First-principles data

crystal & symmetry & system & theory & remark & result \\
\hline
cubic Cu & Fm-3m & solute element Ag at the (100)-oriented free surface, unreconstructed, with the step along [011], on the vicinal (9 -1 1) surface with terraces 11.4 Å wide, one Ag per 7.6 Å of step & r²SCAN+rVV10 on rescaled PBEsol geometries & not checked against measurements; the binding is too near zero to tell its sign & binding energy to the step (from its best terrace site to its best step site, positive if it gathers at steps) 0.04 eV; change in the step energy per length (on moving the Ag from the terrace to the step) -5 meV/Å; log10 of the ratio of its best step site's occupancy to its best terrace site's (dilute Boltzmann estimate at 25 °C) 0.6; log10 of the ratio of its best step site's occupancy to its best terrace site's (dilute Boltzmann estimate at 200 °C) 0.4; log10 of the ratio of its best step site's occupancy to its best terrace site's (dilute Boltzmann estimate at 400 °C) 0.3 \\
cubic Ag & Fm-3m & atomic S adsorbate on the (111)-oriented surface, unreconstructed, with the A step (close-packed, with a square microfacet), on the vicinal (557) surface with terraces 14.1 Å wide, one S per 8.6 Å of step & r²SCAN+rVV10 on rescaled PBEsol geometries & not checked against measurements; sensitive to the k-mesh & binding energy to the step (from its best terrace site to its best step site, positive if it gathers at steps) 0.31 eV; change in the step energy per length (on moving the S from the terrace to the step) -36 meV/Å; log10 of the ratio of its best step site's occupancy to its best terrace site's (dilute Boltzmann estimate at 25 °C) 5.2; log10 of the ratio of its best step site's occupancy to its best terrace site's (dilute Boltzmann estimate at 200 °C) 3.3; log10 of the ratio of its best step site's occupancy to its best terrace site's (dilute Boltzmann estimate at 400 °C) 2.3 \\
hexagonal Ru & P63/mmc & atomic O adsorbate on the (0001)-oriented surface, unreconstructed, with the B step (close-packed, with a triangular microfacet), on the vicinal (01-19) surface with terraces 10.5 Å wide on average, between A and B steps in turn, one O per 8.1 Å of step & r²SCAN+rVV10 on rescaled PBEsol geometries & not checked against measurements & binding energy to the step (from its best terrace site to its best step site, positive if it gathers at steps) 0.08 eV; change in the step energy per length (on moving the O from the terrace to the step) -10 meV/Å; log10 of the ratio of its best step site's occupancy to its best terrace site's (dilute Boltzmann estimate at 25 °C) 1.3; log10 of the ratio of its best step site's occupancy to its best terrace site's (dilute Boltzmann estimate at 200 °C) 0.8; log10 of the ratio of its best step site's occupancy to its best terrace site's (dilute Boltzmann estimate at 400 °C) 0.6 \\
Ni & Fm-3m & solute Au on the (111) surface, unreconstructed, with the B step (close-packed, with a triangular microfacet), on the vicinal (332) surface with terraces 11.3 Å wide, one Au per 7.3 Å of step & r²SCAN+rVV10 on rescaled PBEsol geometries & not checked against measurements & binding energy to the step (from its best terrace site to its best step site, positive if it gathers at steps) 0.25 eV; change in the step energy per length (on moving the Au from the terrace to the step) -34 meV/Å; log10 of the ratio of its best step site's occupancy to its best terrace site's (dilute Boltzmann estimate at 25 °C) 4.2; log10 of the ratio of its best step site's occupancy to its best terrace site's (dilute Boltzmann estimate at 200 °C) 2.7; log10 of the ratio of its best step site's occupancy to its best terrace site's (dilute Boltzmann estimate at 400 °C) 1.9 \\
cubic Mo & Im-3m & atomic Cl adsorbate on the (110)-oriented surface, unreconstructed, with the step along [1-11], on the vicinal (5 4 -1) surface with terraces 11.5 Å wide, one Cl per 8.1 Å of step & DFT (PBEsol) & not checked against measurements & binding energy to the step (from its best terrace site to its best step site, positive if it gathers at steps) 0.30 eV; change in the step energy per length (on moving the Cl from the terrace to the step) -37 meV/Å; log10 of the ratio of its best step site's occupancy to its best terrace site's (dilute Boltzmann estimate at 25 °C) 5.1; log10 of the ratio of its best step site's occupancy to its best terrace site's (dilute Boltzmann estimate at 200 °C) 3.2; log10 of the ratio of its best step site's occupancy to its best terrace site's (dilute Boltzmann estimate at 400 °C) 2.3 \\